[r2SCAN+rVV10] HF-loaded (6.1 per nm²) GaN(10-10) with one OH bound to each top Ga and one H bound to each top N, 0.99 nm² slab cell (remark: a rebuilt layer, which a real surface needn't reach; from a provisional projection): average ICOHP of the H-O bonds for added H coordinated to 1 O = -9.25 eV, mean H-O bond order (ICOBI) for added H bonded to 1 O = 0.79